formula; space group; case; functional; remark; result
Hg3Zn2Te5; I-4m2; -; PBEsol; -; K_0 45 GPa
La2SiBr2; C2/m; -; r²SCAN+D3(BJ); -; "isotropic shear modulus μ (Hill approximation) 14.49 GPa; VRH Young's modulus 36.40 GPa; ν (Hill average) 0.256"
MoIr2; Pnma; (100) surface, 4.8 Å film; HSE06; doubtful: it includes the strain energy of another functional's geometry; γ_surf 3.2 J/m²
ZrHfSc6O12; Pm; -; r2SCAN; -; "isotropic aggregate V_S 4.154 km s⁻¹; Debye temperature (elastic) 620.4 K"
B2PSb(11-20); R3m; 8.6 Å film; rev-vdW-DF2; -; CBM depth below vacuum 4.9 eV
NbMo3S6Se2; Pm; Sb substituting for Se (next to 1 Mo and 2 Nb), 1 in 4; MACE-MPA-0 (machine-learned potential); doubtful: it includes the strain energy of another functional's geometry; substitutional energy 1.6 eV
BaMgS2O8; R-3; Nb substituting for S, 1 in 8; r²SCAN+D3(BJ); -; "calculated largest gap near E_F 5.555 eV; calculated energy separation between the highest filled and lowest empty states 0.000 eV"
AlGa6Sb7; P1; Si atom occupying a Ga lattice site (site 5 of 6), 1 in 12; HSE06; doubtful: it includes the strain energy of another functional's geometry; substitutional energy 1.8 eV
Sn4TiS9Se; P1; neutral vacancy on the S sublattice (site 5 of 9), 30-atom cell, from the pure elements; MS1; doubtful: it includes the strain energy of another functional's geometry; defect formation enthalpy ΔH_f 1.6 eV
FeIn7P8; P-4m2; far pair; r2SCAN; doubtful: the cells may be in different spin or electronic states, so their differences needn't come from the stated change; pair interaction energy (negative = attractive) 0.048 eV
Pd10IrZn5; Immm; -; PBEsol; -; D(E) averaged from about 0.4 eV below to about 0.4 eV above E_F 0.814 states/eV per atom
MgRh2; -; (10-10) film, about 13 Å thick, with Al for the outermost Mg; HSE06; -; D(E) averaged from about 0.2 eV below to about 0.2 eV above E_F 0.389 states/eV per atom